SiO2: α-quartz with 1 N and 1 O added, structure d92c02
functional: PBEsol
energy difference ΔE with respect to the starting configuration: -4.30 eV

Si: silicon with 3 C and 2 N added, structure c64b76
functional: PBEsol
energy difference ΔE with respect to the starting configuration: -3.47 eV

ZrO2: monoclinic ZrO2 with 1 N and 3 H added, and 2 O removed, in charge state +2, structure dfdfb8
functional: PBEsol
energy difference ΔE with respect to the starting configuration: -0.16 eV

InSe: monolayer InSe with 1 Au and 2 O added, and 1 Se removed, structure adaf04
functional: PBEsol
energy difference ΔE with respect to the starting configuration: -2.81 eV

InAs: the InAs(110) surface with 1 O and 1 Si added, structure 9b0ab0
functional: PBEsol
energy difference ΔE with respect to the starting configuration: 1.33 eV

GaN: GaN with 1 Mg and 1 Zn added, and 2 Ga and 1 N removed, structure 97147e
functional: PBEsol
energy difference ΔE with respect to the starting configuration: -1.04 eV

AlN: AlN with 3 H added, in charge state +1, structure b7c409
functional: PBEsol
energy difference ΔE with respect to the starting configuration: 0.84 eV

HfO2: polar orthorhombic HfO2 with 1 N, 1 Ti and 1 H added, and 1 Hf and 2 O removed, in charge state +2, structure a2933d
functional: PBEsol
energy difference ΔE with respect to the starting configuration: -0.53 eV

Al2O3: α-Al2O3 with 1 C, 1 N and 1 H added, and 1 Al removed, in charge state −1, structure 9b4c2d
functional: PBEsol
energy difference ΔE with respect to the starting configuration: -0.60 eV

BN: monolayer hexagonal BN with 3 C added and 1 N removed, structure adc6d2
functional: PBEsol
energy difference ΔE with respect to the starting configuration: 0.00 eV

4H-SiC with the addition of 1 C and 2 N (structure 393318)
functional: PBEsol
energy difference ΔE with respect to the starting configuration: -1.29 eV

MgO: MgO with 1 B and 1 N added, and 2 Mg and 1 O removed, in charge state −2, structure 0935db
functional: PBEsol
energy difference ΔE with respect to the starting configuration: -0.91 eV